First-principles data

PdPt3Si8 (C2/m) was studied in r²SCAN, where its energy of mixing from PtSi2 and PdSi2 in the Pnnm structure equals -0.080 meV/atom.